Calculated properties

According to DFT (PBEsol), YSiO (Cmcm) has a ρ of 4.33 g/cm^3, an energy relative to competing phases of 185 meV atom⁻¹ and a density of states at the Fermi level of 0.28 per eV per atom.